Simulation summary

When an O atom (bonded to 2 In and 1 Ga; 3.31 Å from the defect) at an O vacancy holding one H (charge +1; as H on metal; the missing O was bonded to 2 Ga and 1 Zn; nearest metals Ga at 1.8 Å, Zn at 2.0 Å, Ga at 2.8 Å, In at 2.9 Å and In at 3.4 Å) in InGaZnO4 (amorphous) is calculated with DFT-r2SCAN (remark: not checked against measurements; a learned potential made the glass; includes a lasting rearrangement of the glass; without the cell's charged background, about 0.2 eV higher per unit of positive charge; with the core hole its sign may differ), the O 1s BE shift (initial state only) vs. mean O BE of the defect-free film is -0.05 eV and the O 1s binding energy shift in the initial-state approximation, relative to the same atom without the defect is 0.01 eV.
We ran DFT-r2SCAN on an O atom (neighbours Ga at 1.88 Å (which has 3 O), Ga at 1.96 Å (4 O), In at 2.24 Å (6 O), In at 2.43 Å (6 O); 2.19 Å from the defect) at an O vacancy holding one H (charge +1; as H on metal; the missing O was bonded to 2 Ga and 1 Zn; nearest metals Ga at 1.7 Å, Zn at 1.9 Å, Ga at 2.1 Å, Ga at 2.9 Å and In at 3.5 Å) in amorphous In-Ga-Zn oxide (In:Ga:Zn = 1:3:2) (remark: not checked against measurements; a learned potential made the glass; without the cell's charged background, about 0.2 eV higher per unit of positive charge; with the core hole its sign may differ) and found that its O 1s BE shift (initial state only) vs. mean O BE of the defect-free film is 0.66 eV and its O 1s binding energy shift in the initial-state approximation, relative to the same atom without the defect is 0.47 eV.